| formula | case | functional | remark | result |
|---|---|---|---|---|
| amorphous InGaZnO$_4$ cooled from the melt at 3 K/ps | O atom (neighbours Zn at 1.88 Å (which has 4 O), Zn at 1.93 Å (4 O), Zn at 2.11 Å (4 O), In at 2.13 Å (3 O); 2.5 Å from the defect) at an O vacancy (charge 0; the missing O was bonded to 2 In and 2 Zn; nearest metals In at 1.9 Å, In at 1.9 Å, Zn at 2.2 Å, Zn at 2.3 Å and Ga at 3.4 Å), spectrum broadened by 1 eV, photon energies calibrated using the experimental ZnO peak | LAK with a full core hole on r2SCAN geometries | not checked against measurements; a learned potential made the glass | absolute height of the 1st of 4 peaks in the oxygen K-edge absorption spectrum 1.02 Mb; absolute height of the 2nd of 4 peaks in the oxygen K-edge absorption spectrum 0.81 Mb; O K-edge XANES intensity at the top of peak 3 of 4 (as a cross section) 0.74 Mb; photoabsorption cross-section σ at O K-edge peak 4 of 4 0.49 Mb |
| surface reaction SiH$_2$I$_2$_ad → SiHI$_2$_ad + H_ad on Si-terminated MoSi$_2$(112) (tetragonal phase) in the presence of 5.6 coadsorbed I per nm² | slab cell with a surface area of 1.24 nm² | rev-vdW-DF2 | the barrier may be far too high, as the path may not begin at the reactant's lowest pose; the surface itself rearranges; the layer rearranges into a higher form than its reference, and a lower one may exist; the search may have missed a lower arrangement of the layer | transition-state Si–H bond length for the bond being broken 2.18 Å; imaginary frequency of the transition state (magnitude, rigid slab) 1014 cm-1; net Bader charge of the adsorbate at the transition state -0.47 e; zero-point energy correction to the forward activation energy -0.11 eV |
| clean (001)-oriented monoclinic HfO$_2$ surface | F atom (bonded to Mo, and to Hf of the surface; one of 2 alike) of intact adsorbed MoF6, adsorption density 0.95 nm⁻² | r2SCAN+rVV10 | the surface is metastable, as it has a lower form; partly dissociated, with a bond stretched by over 18%; at best metastable, as a reacted form is lower; a bond of the surface opens | F–Mo bond length 2.03 Å; r(F_ads–Hf_surf) 2.18 Å; vertical distance above the highest heavy atom of the adsorbate-free surface 1.0 Å |
| α-cristobalite SiO2(101) with 2.4 OSiMe3 and 2.4 OH per nm² | C atom (in C5H2F6O2; bonded to 3 F and C; one of 2 alike) of reacted hexafluoroacetylacetone (enol) (turned into C6H5F6O2 (with CH3 from the slab, on Si)), coverage 0.61 per nm² | HSE06 ΔSCF on r2SCAN+rVV10 geometries | not checked against measurements; one of several forms of this termination; other products may be lower | core-level shift of C 1s with respect to the C bonded to 3 F and C in gaseous hexafluoroacetylacetone, averaged over 2 such atoms -1.71 eV |